Calculated properties

BaTi4O9 (space group Pmmn) by r2SCAN0 => electronic permittivity 4.51